Simulation summary

Compound; Symmetry; System; Functional; Remark; Maximum atomic displacement in the host lattice [Å]
trigonal WMo₃SSe₇; P3m1; neutral selenium interstitial, 36-atom cell; r2SCAN+rVV10; -; 1.719
PbVO3Cl; Pnma; neutral Pb interstitial, 48-atom cell; r²SCAN; -; 1.672
NaTlSbCl6; P312; neutral O interstitial, 27-atom cell; r²SCAN; -; 1.617
Sc8As3Te3Se; R-3m; neutral Te interstitial, 30-atom cell; r²SCAN; -; 0.080
orthorhombic CaMnOS; Cmc2₁; neutral hydrogen interstitial defect, 32-atom cell; HSE; not the ground state; 0.287
trigonal Cs₃RbK₂Bi₂; P3m1; neutral fluorine interstitial defect, 32-atom cell; GGA-PBEsol; -; 0.613
Pd9AgSn2; P4/mmm; neutral C interstitial, 24-atom cell; r²SCAN; -; 0.180
Y2Pt8P; Cm; neutral Pt vacancy (site 2 of 5), 33-atom cell; r²SCAN; -; 0.242
rhombohedral Zr₄CuC₂N; R3̄m; neutral nitrogen antisite on the carbon site, 32-atom cell; r²SCAN; doubtful: the cells may differ in a second way, such as a distortion that only some of them made, so their differences needn't come from the stated change; 0.315
trigonal Ga₂Al₄N₃P₃; P3m1; neutral copper interstitial defect, 48-atom cell; r²SCAN; -; 0.380
triclinic K₂Sb₂SeTe₃; P1; neutral hydrogen interstitial defect, 32-atom cell; r²SCAN; -; 0.566
InAuNiSn; P3m1; neutral In interstitial, 36-atom cell; r²SCAN; -; 2.561
Co2Ni3Al2; C2/m; neutral O interstitial, 28-atom cell; GGA-PBEsol; -; 0.227
Sr4SnO6; R-3c; neutral Sr interstitial, 44-atom cell; r²SCAN; -; 1.203
tetragonal Y₂TaNbSi₂; P4̄m2; neutral yttrium interstitial, 24-atom cell; r²SCAN; -; 0.341
Sc2As; P-62m; neutral C interstitial, 27-atom cell; r²SCAN; -; 0.700